Computed values

Formula	Space group	Theory	Formation energy [eV per atom]
Sc5Ir2Ga5	Immm	r2SCAN meta-GGA	-0.81
AsCuK2	Cmcm	HSE06 hybrid DFT	-0.42
InGaS3	Cmc21	HSE06+D3	-0.78
MoNbO6Sr2	C2/m	r2SCAN+rVV10	-2.98
barium antimonate (BaSb2O6)	Cmcm	r2SCAN meta-GGA	-2.03
AlGa2Te3	C2/m	HSE06 hybrid DFT	-0.49
CrF6Mg	R-3	r2SCAN meta-GGA	-3.17
bismuth diselenide (BiSe2)	C2/m	r2SCAN+rVV10	-0.35